Calculated properties

crystal; system; functional; remark; calculated mean energy of the lowest impurity band in the gap (above the valence band edge) [eV]; calculated bottom of the lowest impurity band in the gap (above the valence band edge) [eV]; calculated top of the lowest impurity band in the gap (above the valence band edge) [eV]; filling of the lowest impurity band in the gap [%]; share on Cd of the lowest impurity band in the gap [%]; share on Cd's neighbors of the lowest impurity band in the gap [%]
Cd-substituted 4H-SiC (P63mc, 6.25% of C atoms replaced, dopant density 3.0×10²¹ cm⁻³); ordered array of neutral impurities on hexagonal (h) sites, 4 nearest-neighbor Si, pure host's r2SCAN lattice, local symmetry 3m, spin-orbit coupling neglected; HSE06 on r2SCAN geometries; "not checked against measurements; the structure may be peculiar to so small a cell; another form is close in energy, and other methods may prefer it"; 0.91; 0.40; 1.16; 100; 19; 32